Simulation summary

* [ScCl(OH)(H2O)4]+ in aqueous media, geometry: octahedral, multiplicity: 1: B3LYP-D4/C-PCM with no outer waters bond length d(Sc-Cl) 2.438 angstrom, r(Sc-OH) 1.916 angstrom, shortest Sc–O(aqua) bond length 2.185 angstrom, Sc–H2O bond length (max) 2.249 angstrom